Simulation summary

## Nb3Ta (space group Fm-3m)
HSE06 hybrid DFT results
remark: without LO-TO splitting
highest zone-center phonon: 206 cm-1

## BaSe3 (space group P-421m), at 0.5 GPa
r2SCAN meta-GGA results
remark: without LO-TO splitting
highest zone-center phonon: 255 cm-1

## tetragonal Au4Cu3 (space group I4/mmm)
SevenNet-l3i5 (machine-learned potential) results
remark: without LO-TO splitting
highest zone-center phonon: 199 cm-1

## CaCu2SiS2Se2 (space group Fmm2)
PET-OMAD-S (machine-learned potential) results
remark: without LO-TO splitting
highest zone-center phonon: 496 cm-1

## rhombohedral CsNa2RhCl6 (space group R-3), at 6 GPa
r2SCAN meta-GGA results
remark: without LO-TO splitting
highest zone-center phonon: 346 cm-1

## trigonal HfSn2O6 (space group P-31m)
DFT (PBEsol) results
remark: without LO-TO splitting
highest zone-center phonon: 705 cm-1

## orthorhombic Cu2ZnSnS2Te2 (space group Fmm2), at 8 GPa
r2SCAN meta-GGA results
remark: without LO-TO splitting
highest zone-center phonon: 340 cm-1

## cubic aluminium vanadate (space group F-43m), (001) in-plane biaxial strain of +1%
DFT-LDA results
remark: without LO-TO splitting
highest zone-center phonon: 1045 cm-1

## monoclinic ordered HgMnS1.5Te0.5 (space group Pm)
MACE-MPA-0 (machine-learned potential) results
remark: without LO-TO splitting
highest zone-center phonon: 279 cm-1

## HgGa4P4S (space group R3m)
r2SCAN meta-GGA results
remark: without LO-TO splitting
highest zone-center phonon: 387 cm-1

## trigonal TlMgYCl6 (space group P312)
DFT (PBEsol) results
remark: without LO-TO splitting
highest zone-center phonon: 288 cm-1

## orthorhombic ordered Cd0.8Mg0.2Se0.8Te0.2 (space group Imm2)
HSE06 hybrid DFT results
remark: without LO-TO splitting
highest zone-center phonon: 293 cm-1

## orthorhombic ordered LaIn0.5Ga1.5Al2 (space group Amm2), ε_[001] = +1.6%, uniaxial
r2SCAN meta-GGA results
remark: without LO-TO splitting
highest zone-center phonon: 283 cm-1

## monoclinic SrH2PbO2BrCl (space group Cm), ε_[100] = +2%, uniaxial
DFT (PBEsol) results
remark: without LO-TO splitting
highest zone-center phonon: 3611 cm-1

## rhombohedral Ba2AuAs (space group R-3m)
PET-MAD-S 1.6+D3(BJ) (machine-learned potential) results
remark: without LO-TO splitting
highest zone-center phonon: 135 cm-1

## orthorhombic CuNb5 (space group Cmmm)
r2SCAN meta-GGA results
remark: without LO-TO splitting
highest zone-center phonon: 221 cm-1

## B2 IrAl (space group Pm-3m), -1.5% uniaxial strain along [001]
DFT (PBEsol) results
remark: without LO-TO splitting
highest zone-center phonon: 298 cm-1

## rhombohedral Y6MoO12 (space group R-3)
DFT (PBEsol) results
remark: without LO-TO splitting
highest zone-center phonon: 747 cm-1

## In2GaAlSb4 (space group I-4)
DFT (PBEsol) results
remark: without LO-TO splitting
highest zone-center phonon: 306 cm-1

## orthorhombic La2Ni2Sn (space group Immm)
HSE06 hybrid DFT results
remark: without LO-TO splitting
highest zone-center phonon: 144 cm-1

## monoclinic Ca2La4CoNi3 (space group Cm)
r2SCAN meta-GGA results
remark: without LO-TO splitting
highest zone-center phonon: 170 cm-1

## Zr4SiGe (space group Imma)
DFT (PBEsol) results
remark: without LO-TO splitting
highest zone-center phonon: 329 cm-1

## L12 TiCo3 (space group Pm-3m), ε_biax = +1.5% in the (001) plane, all other strains zero
SOGGA results
remark: without LO-TO splitting
highest zone-center phonon: 290 cm-1

## RaSr2Se3 (space group P-3m1), +2% biaxial strain in the (11-20) plane
r2SCAN+D3(BJ)-ATM results
remark: without LO-TO splitting
highest zone-center phonon: 178 cm-1

## rhombohedral ordered In0.4Al0.6Sb (space group R-3m)
MACE-MPA-0 (machine-learned potential) results
remark: without LO-TO splitting
highest zone-center phonon: 188 cm-1

## tetragonal ordered Ti4FeZn0.5Cd0.5 (space group I4/mmm)
DFT (PBEsol) results
remark: without LO-TO splitting
highest zone-center phonon: 341 cm-1

## tetragonal Ti3Au (space group P4/mmm)
HSE06 hybrid DFT results
remark: without LO-TO splitting
highest zone-center phonon: 264 cm-1

## Sn2PbSi (space group C2)
r2SCAN meta-GGA results
remark: without LO-TO splitting
highest zone-center phonon: 400 cm-1

## SrAg2SiS3Se (space group P1)
r2SCAN meta-GGA results
remark: without LO-TO splitting
highest zone-center phonon: 512 cm-1

## tetragonal KAcPH (space group P4/nmm)
DFT (PBEsol) results
remark: without LO-TO splitting
highest zone-center phonon: 956 cm-1

## Ga2Al3As3Sb2 (space group Imm2)
r2SCAN meta-GGA results
remark: without LO-TO splitting
highest zone-center phonon: 369 cm-1

## ClF3 (space group Cmc21)
MACE-MPA-0+D3(BJ) (machine-learned potential) results
remark: doubtful: it relaxed to a cell whose proportions differ from the given one's by over 8%; without LO-TO splitting
highest zone-center phonon: 691 cm-1